Q: What does PBE give for MgCd2ZnO4 (space group P3m1)?
A: The ΔHf is -1.47 eV per atom.

Q: What does PBE give for orthorhombic Ga2AlAs3 (space group C222)?
A: The ΔHf is -0.39 eV per atom.